According to HSE06 on r2SCAN geometries, an O atom (bonded to 2 Ga and 1 Zn; to 2 Ga and 2 Zn without the defect; 2.92 Å from the defect) at an O vacancy with one H 3.7 Å away (charge -1; as H on metal; the missing O was bonded to 1 Ga and 3 Zn; the metals nearest to the vacant site are Ga at 1.3 Å, Ga at 1.7 Å, Zn at 2.3 Å, Zn at 3.3 Å and Zn at 3.4 Å) in amorphous oxide with a metal composition of In:Ga:Zn = 1:3:6 (remark: such values missed their lab check; a learned potential made the glass; metals trap two of the electrons, and in HSE06 such forms are almost never as stable as charge +1) has a ¹⁷O quadrupolar coupling constant C_Q of 5.19 MHz.
At the r2SCAN on HSE06 geometries level, a substitutional Mn impurity at the Ga site (Mn_{Ga}) in zincblende gallium phosphide [F-43m] (charge 0, spin 2, about C3v symmetry, nucleus: P with 3 Ga at 2.35 to 2.37 Å and 1 Mn at 2.42 Å, 2.42 Å from the atom with the most spin) shows a ∫(ρ↑ − ρ↓) dV over the atom's Voronoi cell of -0.126 electrons.